Simulation summary

formula & symmetry & system & method & remark & result \\
\hline
trigonal InSr$_2$ & P31m, No. 157 & neutral indium vacancy (V$_\text{In}$) (9-fold site), 27-atom host supercell & HSEsol & - & DOS within ~0.4 eV of E$_F$ 0.543 states/eV per atom \\
rhombohedral CoRuVSi$_3$ & R3m, No. 160 & neutral cobalt vacancy (Vac$_\text{Co}$), 24-atom host supercell & r²SCAN & - & avg. 1NN radial relaxation around the defect (+ outward, − inward) 0.022 Å; largest host-atom relaxation distance 0.446 Å \\
ZrNi2Ge3 & I4/mmm & Bi substituting for Ge (5-fold site), 1 in 12 & PBEsol & - & ΔE$_{sub}$ 1.96 eV \\
tetragonal AgSr$_8$(100) slab & I4/mmm, No. 139 & 20.5-Å-thick slab & optB88-vdW & doubtful: it includes the strain energy of another functional's geometry & specific surface energy 0.40 J m-2 \\
tetragonal RhMo$_2$V$_3$(101) slab & P4/mmm, No. 123 & 11.5-Å-thick slab & HSE06 & - & vacuum work function 3.59 eV \\
monoclinic NbTaP$_2$ & Pc, No. 7 & - & r²SCAN & - & lattice parameter a 4.712 Å; lattice parameter b 4.712 Å; c 6.173 Å; density 8.802 g/cm³; mean NN distance 2.530 Å; β angle of the conventional unit cell 112.4 degrees \\
orthorhombic Co$_7$Rh$_3$(110) slab & Amm2, No. 38 & 5.8-Å-thick slab & HISS & - & net spin moment 1.72 μB/atom \\
Ge15Si & Fmm2 & neutral Ge vacancy (site 2 of 5), 32-atom cell & r²SCAN & - & avg. 1NN radial relaxation around the defect (+ outward, − inward) -0.257 Å; largest host-atom relaxation distance 0.276 Å \\
rhombohedral BiScSr$_2$O$_6$(11$\bar{2}$0) slab & R$\bar{3}$, No. 148 & 11.6-Å-thick slab & SCAN+rVV10 & - & ionisation energy 6.23 eV \\
MgZr3N & Pmmm & neutral O interstitial, 30-atom cell & r²SCAN+D3(BJ)-ATM & - & DOS within ~0.4 eV of E$_F$ 0.566 states/eV per atom \\
tetragonal Sr$_8$Sb$_5$Te & I$\bar{4}$, No. 82 & neutral strontium vacancy (V$_\text{Sr}$) (site 2 of 2), 28-atom host supercell & GAM & - & DOS within ~0.4 eV of E$_F$ 0.674 states/eV per atom \\
monoclinic TaLa$_2$KO$_6$ & C2/m, No. 12 & neutral potassium vacancy (V$_\text{K}$), 40-atom supercell, referenced to the pure elements & PBEsol & - & defect formation enthalpy ΔH$_f$ 3.85 eV \\
tetragonal YLa$_2$Sb$_2$ & P4/mbm, No. 127 & - & r²SCAN & - & formation enthalpy -1.23 eV atom⁻¹ \\
Sr2PtH6 & Cmce & (110) surface, 10.3 Å film & r²SCAN & - & specific surface energy 0.65 J m-2 \\
rhombohedral SnIn$_2$MgO$_6$ & R3, No. 146 & neutral magnesium on the indium site (Mg$_\text{In}$) (site 2 of 2), 40-atom supercell, referenced to the pure elements & r²SCAN & - & defect formation enthalpy ΔH$_f$ 0.09 eV \\
orthorhombic SnHfS$_3$Se & Imm2, No. 44 & phosphorus substituting for sulfur (P$_\text{S}$) (site 1 of 3), on 1 of 12 sublattice sites & TM & doubtful: it includes the strain energy of another functional's geometry & ΔE$_{sub}$ 2.58 eV \\